Relaxed structures from a DFT study of interstitial H near the interface of pseudomorphic In0.5Ga0.5As on InP(001)

They can include metastable forms and reference structures, such as a clean host or a free molecule. Learned potentials proposed many of the starting structures, and made any amorphous part.

A periodic cell (As56Ga24HIn72P40, charge -1), relaxed in r2SCAN:
193
Lattice="11.8138 0 0 0 11.8138 0 0 0 35.5036" pbc="T T T"
As 10.278 1.569 0.749
As 4.367 1.576 0.759
As 1.529 4.342 0.761
As 7.433 4.349 0.757
As 4.368 7.483 0.753
As 10.279 7.482 0.758
As 1.529 10.25 0.766
As 7.434 10.249 0.767
In 5.895 0.008 2.212
In 11.8 0.003 2.21
Ga 2.948 2.957 2.243
Ga 8.854 2.951 2.223
In 5.901 5.922 2.205
In 11.812 5.916 2.207
Ga 2.958 8.866 2.243
Ga 8.861 8.861 2.247
As 1.592 1.466 3.682
As 7.503 1.475 3.669
As 10.208 4.437 3.658
As 4.3 4.458 3.677
As 1.603 7.376 3.68
As 7.483 7.389 3.68
As 4.304 10.353 3.689
As 10.185 10.38 3.684
In 5.898 2.956 5.132
In 11.812 2.967 5.145
Ga 8.839 5.895 5.113
In 11.804 8.885 5.116
Ga 2.948 0.003 5.162
Ga 2.958 5.918 5.169
In 5.978 8.965 5.192
Ga 8.768 11.787 5.194
As 10.259 7.316 6.515
As 4.33 1.462 6.613
As 10.205 1.481 6.585
As 1.615 4.418 6.62
As 7.501 4.426 6.604
As 4.341 7.416 6.581
As 1.587 10.333 6.618
As 7.652 10.241 6.717
In 5.981 11.759 7.993
In 11.806 0.024 8.065
Ga 2.97 2.936 8.068
Ga 8.869 2.947 8.079
In 0.002 5.91 8.082
In 5.889 5.901 8.053
Ga 2.976 8.854 8.078
Ga 9.362 8.358 8.57
As 1.599 1.483 9.544
As 7.474 1.491 9.53
As 4.311 4.423 9.541
As 10.212 4.42 9.548
As 1.62 7.392 9.543
H 10.424 7.488 9.461
As 4.33 10.363 9.517
As 7.42 7.316 9.624
As 10.233 10.434 9.598
Ga 8.84 0.058 11.013
In 5.902 2.955 11.013
In 11.811 2.955 11.011
Ga 2.967 5.918 10.993
Ga 8.832 5.874 11.037
In 5.884 8.894 11.025
In 11.791 8.857 10.996
Ga 2.955 11.805 10.994
As 4.314 1.462 12.476
As 10.231 1.476 12.501
As 7.491 4.405 12.519
As 1.591 4.453 12.471
As 4.324 7.372 12.49
As 10.215 7.366 12.493
As 1.603 10.331 12.476
As 7.503 10.361 12.48
Ga 8.864 2.942 13.945
Ga 2.949 2.956 13.905
Ga 2.959 8.863 13.921
Ga 8.863 8.858 13.918
In 5.906 0 13.969
In -0.001 5.912 13.971
In 5.911 5.903 13.976
In 0.015 11.8 13.958
As 1.601 1.508 15.407
As 7.506 1.496 15.427
As 4.301 4.397 15.412
As 10.217 4.402 15.422
As 1.604 7.415 15.415
As 7.507 7.418 15.418
As 4.311 10.307 15.419
As 10.216 10.308 15.411
Ga 2.954 0.003 16.834
Ga 2.952 5.905 16.838
Ga 8.862 5.911 16.84
Ga 8.863 11.807 16.844
In 0.003 2.95 16.911
In 5.904 2.954 16.91
In 0 8.86 16.908
In 5.907 8.86 16.916
As 4.363 1.376 18.334
As 10.272 1.375 18.335
As 1.544 4.529 18.335
As 7.449 4.532 18.332
As 4.363 7.281 18.335
As 10.273 7.285 18.337
As 1.543 10.439 18.331
As 7.452 10.433 18.34
In 0.002 -0.001 19.938
In 5.907 0 19.937
In 2.954 2.953 19.889
In 8.86 2.954 19.886
In 0.001 5.906 19.937
In 5.907 5.907 19.938
In 2.952 8.861 19.886
In 8.863 8.858 19.893
P 1.47 1.5 21.394
P 7.377 1.501 21.393
P 4.437 4.407 21.395
P 10.343 4.407 21.393
P 1.47 7.407 21.393
P 7.377 7.405 21.396
P 4.436 10.314 21.393
P 10.345 10.314 21.396
In 2.954 0 22.85
In 8.86 0.001 22.85
In 2.953 5.908 22.849
In 0 2.954 22.891
In 5.907 2.953 22.892
In 8.861 5.906 22.851
In 0.001 8.86 22.893
In 5.906 8.861 22.891
P 4.424 1.469 24.347
P 10.33 1.47 24.347
P 1.482 4.439 24.346
P 7.389 4.438 24.348
P 4.424 7.376 24.347
P 10.331 7.376 24.347
P 1.483 10.346 24.347
P 7.389 10.346 24.346
In -0.001 0.001 25.824
In 5.906 0.001 25.825
In 2.953 2.954 25.824
In 8.86 2.954 25.825
In 0 5.907 25.825
In 5.906 5.908 25.825
In 2.953 8.861 25.825
In 8.86 8.861 25.824
P 1.474 1.478 27.298
P 7.381 1.478 27.298
P 4.431 4.432 27.298
P 10.338 4.431 27.298
P 1.474 7.385 27.298
P 7.381 7.385 27.298
P 4.431 10.338 27.298
P 10.337 10.339 27.297
In 2.952 0.001 28.778
In 8.859 0.002 28.779
In 5.906 2.955 28.777
In 11.812 2.955 28.778
In 2.953 5.909 28.779
In 8.859 5.908 28.778
In -0.001 8.862 28.777
In 5.906 8.862 28.778
P 4.422 1.487 30.248
P 10.329 1.487 30.249
P 1.481 4.425 30.248
P 7.388 4.425 30.249
P 4.423 7.394 30.249
P 10.329 7.394 30.247
P 1.48 10.331 30.249
P 7.387 10.332 30.249
In 5.904 0.003 31.711
In 11.811 0.002 31.712
In 5.905 5.91 31.712
In 11.811 5.91 31.71
In 2.951 2.956 31.751
In 8.858 2.955 31.753
In 2.952 8.863 31.753
In 8.859 8.863 31.751
P 1.468 1.456 33.201
P 7.373 1.456 33.203
P 4.433 4.457 33.201
P 10.341 4.458 33.201
P 1.467 7.364 33.201
P 7.375 7.366 33.201
P 4.433 10.365 33.203
P 10.34 10.362 33.202
In 2.948 0.004 34.718
In 5.903 2.959 34.664
In 11.812 2.958 34.661
In 2.949 5.91 34.714
In 8.858 5.913 34.715
In 0 8.866 34.665
In 5.907 8.868 34.664
In 8.853 11.811 34.715

A periodic cell (As56Ga24HIn72P40, charge -1), relaxed in r2SCAN:
193
Lattice="11.8138 0 0 0 11.8138 0 0 0 35.5036" pbc="T T T"
As 10.276 1.521 0.735
As 7.428 4.306 0.748
As 4.358 7.452 0.746
As 1.513 10.222 0.748
As 4.358 1.548 0.756
As 1.522 4.31 0.753
As 10.269 7.448 0.758
As 7.422 10.218 0.757
Ga 2.938 2.928 2.24
Ga 8.851 2.895 2.199
In 5.886 5.875 2.186
In 11.801 5.873 2.2
Ga 2.932 8.836 2.218
Ga 8.841 8.827 2.233
In 5.884 11.785 2.201
In 11.798 11.78 2.208
As 10.209 4.362 3.635
As 1.586 1.431 3.682
As 7.499 1.429 3.661
As 4.293 4.42 3.676
As 1.594 7.342 3.663
As 7.485 7.327 3.662
As 4.266 10.331 3.665
As 10.194 10.317 3.677
In 5.897 2.916 5.125
Ga 8.838 5.801 5.081
In 5.867 8.832 5.105
In 11.787 8.806 5.131
In 11.799 2.908 5.158
Ga 2.938 5.886 5.154
Ga 2.927 11.786 5.175
Ga 8.826 11.77 5.152
As 10.2 7.235 6.495
As 10.19 1.429 6.616
As 4.321 1.451 6.607
As 1.595 4.405 6.605
As 7.477 4.398 6.599
As 4.3 7.365 6.607
As 1.547 10.302 6.615
As 7.454 10.286 6.572
Ga 8.877 8.751 7.906
In 0.01 0.012 8.105
Ga 8.841 2.93 8.079
Ga 3.022 2.994 8.081
In 5.936 5.931 8.086
In 11.789 5.862 8.07
Ga 2.934 8.845 8.077
In 5.903 11.774 8.086
H 9.931 9.627 8.62
As 1.672 1.549 9.496
As 1.56 7.372 9.529
As 7.537 7.412 9.514
As 4.29 10.319 9.55
As 7.471 1.477 9.552
As 10.21 4.388 9.555
As 4.345 4.478 9.553
As 10.987 11.171 10.429
Ga 2.929 0.013 11.013
In 0.004 2.895 11.028
In 5.9 2.973 11.032
Ga 2.945 5.923 11.01
Ga 8.851 5.906 10.99
In 5.928 8.867 11.003
Ga 8.84 0.111 11.109
In 0.02 8.847 11.055
As 4.314 1.477 12.489
As 1.579 4.451 12.474
As 7.484 4.481 12.497
As 4.332 7.391 12.481
As 10.208 7.37 12.479
As 1.668 10.312 12.546
As 7.48 10.376 12.494
As 10.161 1.619 12.62
In 11.812 0.019 13.894
Ga 2.95 2.973 13.923
Ga 8.856 8.884 13.917
In 5.908 0.032 13.997
Ga 8.854 3.092 14.022
In 0.013 5.936 13.974
In 5.899 5.934 13.979
Ga 3.038 8.895 13.97
As 1.59 1.514 15.4
As 7.503 1.556 15.44
As 4.303 4.419 15.422
As 1.628 7.44 15.417
As 7.507 7.441 15.425
As 10.222 10.338 15.393
As 10.228 4.495 15.491
As 4.351 10.339 15.48
Ga 2.948 0.03 16.848
Ga 8.868 0.029 16.83
Ga 2.952 5.924 16.848
In 0.01 2.968 16.911
In 5.893 2.976 16.935
Ga 8.863 5.976 16.888
In 0.006 8.89 16.893
In 5.939 8.883 16.954
As 10.276 1.397 18.337
As 1.545 4.546 18.346
As 7.447 4.559 18.347
As 4.369 7.299 18.344
As 1.541 10.458 18.338
As 4.353 1.4 18.356
As 10.284 7.34 18.363
As 7.476 10.47 18.357
In 5.905 0.019 19.942
In 11.812 0.017 19.941
In 2.947 2.973 19.907
In 8.858 2.971 19.887
In 0 5.925 19.941
In 2.951 8.876 19.888
In 8.87 8.896 19.919
In 5.903 5.923 19.952
P 1.466 1.512 21.406
P 7.377 1.517 21.4
P 4.435 4.422 21.41
P 10.343 4.421 21.397
P 1.471 7.421 21.401
P 7.378 7.424 21.404
P 4.436 10.326 21.397
P 10.352 10.341 21.42
In 2.951 0.008 22.852
In 8.854 0.018 22.86
In 5.904 2.962 22.898
In 11.807 2.964 22.896
In 2.948 5.919 22.857
In 8.857 5.916 22.852
In 0.002 8.869 22.901
In 5.902 8.871 22.896
P 4.422 1.474 24.352
P 10.328 1.479 24.357
P 1.479 4.445 24.352
P 7.388 4.445 24.353
P 4.422 7.383 24.354
P 10.329 7.381 24.352
P 1.484 10.352 24.356
P 7.386 10.353 24.353
In 5.9 0.001 25.827
In 11.808 0.002 25.826
In 2.947 2.955 25.824
In 8.853 2.957 25.829
In 5.901 5.908 25.825
In 11.807 5.908 25.827
In 2.949 8.862 25.828
In 8.854 8.862 25.824
P 1.47 1.475 27.3
P 7.377 1.475 27.301
P 4.427 4.428 27.3
P 10.334 4.429 27.302
P 1.471 7.381 27.301
P 7.377 7.382 27.3
P 4.427 10.336 27.302
P 10.333 10.335 27.3
In 5.898 2.947 28.776
In 11.805 2.946 28.776
In 2.945 5.9 28.777
In 8.85 5.899 28.776
In 5.898 8.853 28.776
In 11.805 8.853 28.775
In 2.944 11.807 28.777
In 8.851 11.807 28.776
P 4.417 1.475 30.247
P 10.323 1.474 30.249
P 1.475 4.412 30.247
P 7.382 4.412 30.249
P 4.417 7.382 30.249
P 10.324 7.379 30.245
P 1.475 10.319 30.248
P 7.381 10.319 30.247
In 2.942 2.939 31.745
In 8.848 2.938 31.749
In 5.896 5.892 31.707
In 11.801 5.891 31.705
In 2.941 8.846 31.749
In 8.847 8.841 31.742
In 5.894 11.798 31.705
In 11.801 11.798 31.706
P 1.462 1.435 33.195
P 7.365 1.433 33.198
P 4.425 4.436 33.197
P 10.334 4.435 33.2
P 1.458 7.342 33.198
P 7.368 7.342 33.199
P 4.425 10.344 33.2
P 10.331 10.335 33.192
In 5.89 2.929 34.654
In 11.803 2.929 34.654
In 2.937 5.883 34.705
In 8.847 5.883 34.71
In 5.894 8.838 34.655
In 11.795 8.835 34.655
In 2.938 11.794 34.71
In 8.842 11.778 34.7

A periodic cell (As56Ga24HIn72P40, net moment 1 μB), relaxed in r2SCAN:
193
Lattice="11.8138 0 0 0 11.8138 0 0 0 35.5036" pbc="T T T"
As 10.272 1.53 0.735
As 7.424 4.312 0.747
As 4.356 7.457 0.749
As 1.509 10.227 0.744
As 4.36 1.555 0.756
As 1.523 4.317 0.754
As 10.268 7.456 0.754
As 7.423 10.223 0.755
Ga 2.939 2.936 2.232
Ga 8.847 2.905 2.194
In 5.886 5.881 2.182
In 11.801 5.885 2.19
Ga 2.925 8.841 2.209
Ga 8.84 8.832 2.224
In 5.888 11.792 2.192
In 11.803 11.794 2.195
As 10.203 4.38 3.629
As 1.588 1.441 3.682
As 7.497 1.437 3.666
As 4.291 4.429 3.679
As 1.589 7.35 3.67
As 7.487 7.335 3.664
As 4.26 10.341 3.652
As 10.196 10.33 3.667
In 5.894 2.926 5.123
In 11.799 2.932 5.132
Ga 8.842 5.819 5.082
In 5.856 8.837 5.081
In 11.793 8.837 5.118
Ga 8.841 11.782 5.139
Ga 2.937 5.893 5.153
Ga 2.937 11.796 5.161
As 10.22 7.262 6.509
As 4.316 1.458 6.617
As 10.202 1.452 6.609
As 1.582 4.414 6.611
As 7.481 4.404 6.6
As 4.301 7.373 6.606
As 1.564 10.317 6.615
As 7.434 10.312 6.553
Ga 8.739 8.667 7.853
In 0.083 0.096 8.075
Ga 8.851 2.942 8.07
Ga 2.988 2.978 8.072
In 5.895 5.892 8.075
In 11.801 5.885 8.085
Ga 2.945 8.855 8.073
In 5.908 11.792 8.093
H 9.692 9.691 8.834
As 10.213 4.407 9.548
As 1.58 7.391 9.542
As 7.482 7.361 9.539
As 1.656 1.542 9.563
As 7.498 1.483 9.556
As 4.317 4.441 9.56
As 4.302 10.326 9.55
As 10.543 10.694 9.933
Ga 2.975 0.018 11.02
In 0.016 2.971 11.037
In 5.915 2.973 11.033
Ga 2.959 5.928 11.013
Ga 8.86 5.902 10.997
In 5.924 8.875 11.013
Ga 8.851 0.137 11.14
In 0.097 8.842 11.142
As 4.334 1.481 12.497
As 1.598 4.472 12.495
As 7.502 4.467 12.497
As 4.334 7.394 12.486
As 10.217 7.373 12.486
As 1.656 10.38 12.55
As 7.5 10.373 12.493
As 10.243 1.559 12.576
Ga 2.964 2.975 13.93
Ga 8.867 8.881 13.931
In 0.015 0.021 14.002
In 5.92 0.021 14.003
Ga 8.874 3.033 13.985
In 0.008 5.932 13.997
In 5.913 5.93 13.986
Ga 3.011 8.888 13.965
As 1.616 1.534 15.431
As 7.521 1.539 15.431
As 4.316 4.418 15.423
As 1.621 7.441 15.424
As 7.516 7.438 15.425
As 10.221 10.322 15.423
As 10.229 4.453 15.468
As 4.341 10.331 15.461
Ga 2.966 0.025 16.864
Ga 8.871 0.023 16.853
In 0.015 2.975 16.938
In 5.914 2.974 16.933
Ga 2.962 5.926 16.852
Ga 8.869 5.951 16.876
In 0.014 8.881 16.927
In 5.934 8.878 16.95
As 10.282 1.393 18.345
As 7.457 4.554 18.347
As 4.374 7.298 18.345
As 1.552 10.459 18.346
As 4.373 1.399 18.353
As 1.556 4.553 18.35
As 10.284 7.317 18.358
As 7.471 10.462 18.356
In 2.959 2.971 19.908
In 8.865 2.97 19.899
In 2.959 8.874 19.9
In 8.872 8.884 19.917
In 0.006 0.015 19.954
In 5.914 0.016 19.954
In 0.006 5.923 19.954
In 5.911 5.921 19.956
P 1.475 1.514 21.404
P 7.384 1.515 21.403
P 4.443 4.421 21.407
P 10.349 4.419 21.401
P 1.477 7.421 21.403
P 7.383 7.421 21.403
P 4.442 10.326 21.401
P 10.354 10.333 21.413
In 2.955 0.008 22.859
In 8.861 0.013 22.864
In 0.001 2.962 22.902
In 5.909 2.962 22.903
In 2.954 5.917 22.862
In 8.862 5.916 22.859
In 0.005 8.869 22.905
In 5.908 8.869 22.902
P 4.426 1.475 24.353
P 10.333 1.477 24.355
P 1.484 4.445 24.353
P 7.392 4.446 24.353
P 4.426 7.383 24.354
P 10.333 7.382 24.352
P 1.486 10.353 24.354
P 7.391 10.352 24.353
In 5.904 0.002 25.829
In 11.811 0.002 25.829
In 2.951 2.955 25.828
In 8.857 2.956 25.829
In 5.904 5.909 25.828
In 11.811 5.909 25.829
In 2.951 8.862 25.829
In 8.857 8.862 25.828
P 1.473 1.477 27.301
P 7.38 1.477 27.301
P 4.429 4.43 27.3
P 10.336 4.43 27.3
P 1.473 7.383 27.3
P 7.379 7.383 27.3
P 4.429 10.337 27.301
P 10.336 10.337 27.3
In 5.9 2.949 28.776
In 11.806 2.948 28.776
In 2.946 5.902 28.777
In 8.852 5.9 28.775
In 5.899 8.854 28.774
In 11.807 8.855 28.776
In 2.946 11.808 28.776
In 8.853 11.809 28.777
P 4.418 1.477 30.247
P 10.324 1.478 30.249
P 1.475 4.415 30.247
P 7.383 4.415 30.249
P 4.417 7.385 30.249
P 10.324 7.382 30.245
P 1.476 10.322 30.248
P 7.381 10.321 30.246
In 2.942 2.941 31.741
In 8.849 2.941 31.746
In 5.896 5.895 31.703
In 11.802 5.894 31.702
In 2.942 8.849 31.746
In 8.846 8.844 31.738
In 5.895 11.801 31.702
In 11.803 11.802 31.703
P 1.462 1.44 33.197
P 7.365 1.437 33.198
P 4.424 4.439 33.195
P 10.334 4.44 33.2
P 1.458 7.346 33.198
P 7.367 7.346 33.199
P 4.426 10.348 33.2
P 10.329 10.34 33.188
In 5.889 2.935 34.646
In 11.793 8.842 34.645
In 11.803 2.936 34.65
In 2.938 5.888 34.7
In 8.845 5.887 34.704
In 5.892 8.842 34.651
In 2.94 11.799 34.705
In 8.844 11.784 34.693

A periodic cell (As56Ga24HIn72P40, net moment 1 μB), relaxed in r2SCAN:
193
Lattice="11.8138 0 0 0 11.8138 0 0 0 35.5036" pbc="T T T"
As 10.294 1.538 0.741
As 1.547 4.321 0.748
As 4.383 7.458 0.746
As 7.462 10.226 0.744
As 4.385 1.558 0.756
As 7.447 4.318 0.753
As 10.293 7.461 0.757
As 1.544 10.227 0.756
Ga 2.963 2.941 2.228
Ga 8.869 2.914 2.206
In 0.015 5.887 2.187
In 5.912 5.89 2.188
Ga 2.969 8.84 2.219
Ga 8.872 8.843 2.227
In 0.013 11.797 2.194
In 5.935 11.8 2.174
As 10.23 4.391 3.636
As 4.343 10.332 3.642
As 1.618 1.443 3.673
As 7.519 1.442 3.677
As 4.317 4.43 3.677
As 1.619 7.346 3.667
As 7.518 7.345 3.664
As 10.223 10.339 3.678
In 0.007 2.928 5.129
In 5.915 2.934 5.133
Ga 8.869 5.836 5.09
In 0.017 8.84 5.118
In 5.922 8.844 5.12
Ga 3.007 11.796 5.111
Ga 2.965 5.889 5.152
Ga 8.87 11.796 5.155
As 10.243 7.284 6.519
As 1.657 10.318 6.545
As 4.333 1.452 6.61
As 10.219 1.469 6.622
As 1.598 4.407 6.604
As 7.504 4.418 6.6
As 4.335 7.369 6.602
As 7.505 10.32 6.612
Ga 8.859 8.725 7.942
In 0.096 0.01 7.99
Ga 2.961 2.935 8.067
Ga 8.861 2.966 8.085
In 0.014 5.891 8.08
In 5.916 5.893 8.086
Ga 2.975 8.852 8.057
In 5.923 11.803 8.107
As 10.534 9.973 9.199
As 4.31 4.416 9.539
As 1.647 7.347 9.528
As 7.505 7.394 9.54
As 1.587 1.484 9.555
As 7.463 1.54 9.561
As 10.218 4.436 9.553
As 4.307 10.331 9.55
H 9.634 11.008 10.186
Ga 2.951 0.007 11.01
In 5.882 2.987 11.043
In 11.807 2.971 11.035
Ga 2.981 5.895 11.001
Ga 8.854 5.918 11.012
In 0.086 8.766 11.05
In 5.917 8.883 11.027
Ga 8.72 0.224 11.22
As 4.302 1.476 12.494
As 1.586 4.468 12.486
As 7.482 4.476 12.499
As 4.316 7.391 12.481
As 10.205 7.391 12.493
As 1.569 10.376 12.486
As 7.447 10.382 12.545
As 10.224 1.575 12.592
Ga 2.938 2.972 13.929
Ga 2.944 8.883 13.923
Ga 8.848 8.895 13.945
In 5.861 0.025 14.034
In 11.798 0.02 14.007
Ga 8.848 3.045 13.995
In 5.895 5.94 13.995
In 11.802 5.927 13.989
As 1.592 1.53 15.43
As 7.494 1.541 15.432
As 4.297 4.417 15.42
As 1.594 7.436 15.417
As 7.5 7.443 15.432
As 4.269 10.32 15.448
As 10.202 10.326 15.437
As 10.209 4.461 15.473
Ga 2.946 5.926 16.848
Ga 2.93 0.022 16.87
Ga 8.845 0.029 16.858
In 5.893 2.979 16.937
In 11.807 2.975 16.936
Ga 8.851 5.957 16.884
In 5.894 8.884 16.932
In 11.811 8.878 16.931
As 4.352 1.396 18.35
As 10.262 1.396 18.348
As 1.538 4.553 18.346
As 4.355 7.298 18.344
As 7.439 10.461 18.346
As 7.44 4.556 18.351
As 10.267 7.319 18.366
As 1.528 10.457 18.357
In 2.945 2.974 19.906
In 8.85 2.974 19.903
In 2.946 8.875 19.903
In 8.85 8.891 19.913
In 5.897 0.02 19.954
In 11.799 0.018 19.96
In 5.896 5.925 19.956
In 11.809 5.924 19.956
P 1.464 1.515 21.404
P 7.372 1.515 21.404
P 4.431 4.421 21.407
P 10.339 4.42 21.403
P 1.467 7.421 21.406
P 7.371 7.423 21.404
P 4.432 10.326 21.402
P 10.336 10.333 21.415
In 2.948 0.012 22.859
In 8.852 0.017 22.867
In 5.902 2.966 22.904
In 11.808 2.966 22.904
In 2.949 5.919 22.864
In 8.855 5.92 22.859
In 5.901 8.873 22.904
In 11.809 8.872 22.904
P 4.422 1.476 24.353
P 10.329 1.479 24.356
P 1.481 4.446 24.355
P 7.389 4.447 24.353
P 4.423 7.384 24.355
P 10.329 7.383 24.354
P 1.482 10.354 24.354
P 7.387 10.354 24.355
In 5.904 0.007 25.831
In 11.812 0.006 25.83
In 2.951 2.959 25.829
In 8.858 2.961 25.83
In 5.905 5.913 25.83
In 11.812 5.913 25.83
In 2.951 8.867 25.83
In 8.858 8.867 25.829
P 1.477 1.479 27.302
P 7.384 1.479 27.302
P 4.433 4.432 27.302
P 10.341 4.432 27.302
P 1.477 7.385 27.301
P 7.384 7.386 27.301
P 4.434 10.339 27.301
P 10.34 10.339 27.302
In 2.955 0 28.776
In 8.861 0 28.778
In 0.001 2.953 28.777
In 5.908 2.953 28.777
In 2.955 5.907 28.778
In 8.861 5.906 28.776
In 0.002 8.86 28.777
In 5.908 8.86 28.777
P 4.429 1.48 30.248
P 1.487 4.418 30.25
P 7.395 4.418 30.249
P 4.429 7.388 30.25
P 10.336 7.385 30.247
P 1.489 10.324 30.247
P 7.394 10.324 30.25
P 10.336 1.481 30.25
In 2.958 2.946 31.744
In 8.865 2.948 31.746
In 0.003 5.9 31.705
In 5.913 5.901 31.703
In 2.959 8.855 31.747
In 8.865 8.85 31.742
In 0.008 11.808 31.702
In 5.91 11.808 31.704
P 1.48 1.442 33.2
P 7.384 1.443 33.198
P 4.444 4.443 33.195
P 10.35 4.444 33.202
P 7.387 7.349 33.2
P 1.477 7.351 33.198
P 10.357 10.344 33.191
P 4.444 10.352 33.202
In 5.912 2.943 34.649
In 0.008 2.94 34.651
In 2.96 5.894 34.697
In 8.867 5.894 34.708
In 0.008 8.848 34.653
In 5.916 8.848 34.651
In 2.961 11.803 34.708
In 8.873 11.794 34.688

A periodic cell (As56Ga24HIn72P40, net moment 1 μB), relaxed in r2SCAN:
193
Lattice="11.8138 0 0 0 11.8138 0 0 0 35.5036" pbc="T T T"
As 4.372 1.58 0.76
As 10.28 1.578 0.757
As 1.532 4.344 0.761
As 7.437 4.347 0.756
As 4.374 7.485 0.757
As 10.276 7.486 0.757
As 1.53 10.253 0.756
As 7.436 10.254 0.76
In 0.001 0.011 2.195
In 5.908 0.015 2.199
Ga 2.954 2.963 2.236
Ga 8.859 2.965 2.225
In -0.001 5.919 2.193
In 5.903 5.914 2.197
Ga 2.952 8.871 2.225
Ga 8.855 8.868 2.23
As 1.601 1.47 3.68
As 7.505 1.486 3.677
As 4.304 4.458 3.685
As 10.212 4.455 3.671
As 1.606 7.376 3.671
As 7.505 7.373 3.678
As 4.3 10.367 3.671
As 10.207 10.365 3.671
Ga 8.858 0.021 5.138
In 0.001 2.969 5.129
In 5.909 2.978 5.147
Ga 8.86 5.908 5.145
In 0.004 8.873 5.112
In 5.892 8.865 5.12
Ga 2.956 0.012 5.155
Ga 2.951 5.918 5.16
As 4.32 1.489 6.614
As 10.226 1.486 6.599
As 1.587 4.442 6.615
As 7.505 4.455 6.632
As 4.314 7.397 6.618
As 10.237 7.384 6.583
As 1.581 10.35 6.6
As 7.483 10.361 6.577
Ga 8.907 8.921 7.989
In 0.018 0.033 8.081
In 5.907 0.005 8.087
Ga 8.857 2.943 8.062
Ga 2.96 2.971 8.073
In 11.806 5.913 8.092
In 5.932 5.962 8.127
Ga 2.929 8.864 8.056
As 7.499 1.485 9.546
As 10.228 4.393 9.538
As 1.588 7.394 9.547
As 4.273 10.348 9.523
As 10.242 10.361 9.522
As 1.608 1.501 9.552
As 4.316 4.44 9.551
As 7.7 7.586 9.739
H 8.551 8.508 10.701
Ga 2.936 0.003 11.01
In 5.89 2.943 11.021
In 11.811 2.936 11.034
Ga 2.931 5.893 11.005
In 11.798 8.859 11.018
Ga 8.853 11.805 10.999
Ga 8.904 5.818 11.059
In 5.798 8.896 11.062
As 10.215 1.448 12.485
As 4.312 1.451 12.486
As 1.578 4.436 12.49
As 7.481 4.408 12.503
As 4.28 7.343 12.503
As 10.245 7.347 12.502
As 1.578 10.345 12.482
As 7.474 10.353 12.482
Ga 2.95 2.947 13.919
Ga 8.858 2.931 13.936
Ga 8.851 8.85 13.91
Ga 2.935 8.858 13.933
In 5.91 0.006 13.993
In 0.013 5.902 14.007
In 5.906 5.902 13.986
In 11.808 11.806 13.984
As 1.597 1.504 15.414
As 7.506 1.505 15.436
As 4.301 4.391 15.416
As 10.21 4.388 15.419
As 1.604 7.415 15.438
As 7.506 7.412 15.415
As 4.301 10.302 15.414
As 10.203 10.295 15.411
Ga 8.857 5.899 16.844
Ga 2.949 11.809 16.843
Ga 8.858 11.802 16.85
In 11.811 2.946 16.922
In 5.9 2.953 16.928
Ga 2.957 5.9 16.853
In 5.901 8.856 16.918
In 11.802 8.858 16.924
As 4.358 1.37 18.337
As 10.268 1.367 18.338
As 1.54 4.525 18.338
As 7.446 4.529 18.339
As 4.365 7.278 18.34
As 10.264 7.276 18.338
As 1.537 10.435 18.335
As 7.445 10.43 18.338
In 2.95 2.949 19.896
In 8.858 2.949 19.893
In 5.907 5.904 19.949
In 11.811 5.903 19.943
In 2.95 8.857 19.892
In 8.856 8.854 19.896
In 5.904 11.81 19.944
In 11.812 11.81 19.947
P 1.467 1.497 21.398
P 7.374 1.497 21.394
P 4.434 4.403 21.396
P 10.341 4.403 21.395
P 1.467 7.404 21.394
P 7.375 7.404 21.4
P 4.433 10.31 21.395
P 10.34 10.31 21.395
In 5.905 2.951 22.895
In 11.811 2.952 22.896
In 2.951 5.905 22.853
In 8.859 5.904 22.855
In 5.903 8.859 22.897
In 11.811 8.858 22.895
In 2.951 11.811 22.854
In 8.858 11.812 22.853
P 4.422 1.467 24.348
P 10.328 1.467 24.348
P 1.48 4.438 24.348
P 7.387 4.436 24.348
P 4.421 7.374 24.348
P 10.329 7.374 24.349
P 1.48 10.344 24.348
P 7.387 10.345 24.348
In 5.905 0 25.826
In 11.812 0 25.825
In 2.952 2.954 25.825
In 8.858 2.953 25.825
In 5.905 5.907 25.825
In 11.812 5.907 25.826
In 2.951 8.86 25.825
In 8.858 8.86 25.825
P 1.473 1.478 27.299
P 7.38 1.478 27.299
P 4.429 4.431 27.299
P 10.336 4.431 27.299
P 1.473 7.385 27.299
P 7.379 7.385 27.299
P 4.429 10.338 27.299
P 10.336 10.338 27.299
In 2.952 0.002 28.776
In 8.859 0.002 28.776
In 5.905 2.956 28.776
In 11.812 2.956 28.776
In 2.952 5.909 28.776
In 8.859 5.909 28.776
In 5.905 8.863 28.775
In 11.812 8.863 28.776
P 4.422 1.488 30.25
P 10.329 1.488 30.25
P 1.48 4.426 30.249
P 4.422 7.395 30.25
P 10.329 7.395 30.249
P 1.48 10.332 30.25
P 7.387 10.333 30.249
P 7.387 4.425 30.25
In 5.906 0.004 31.706
In 11.813 0.005 31.706
In 2.952 2.958 31.747
In 8.859 2.958 31.748
In 5.905 5.912 31.706
In 11.812 5.911 31.706
In 2.952 8.865 31.748
In 8.859 8.865 31.746
P 1.469 1.459 33.202
P 7.375 1.458 33.203
P 4.434 4.459 33.202
P 10.342 4.459 33.203
P 1.468 7.365 33.203
P 7.375 7.367 33.201
P 4.434 10.367 33.203
P 10.34 10.366 33.202
In 2.953 0.008 34.708
In 8.859 0.006 34.709
In 0 2.961 34.656
In 5.905 2.96 34.655
In 2.953 5.913 34.709
In 8.858 5.915 34.706
In 5.906 8.868 34.655
In 11.811 8.867 34.655
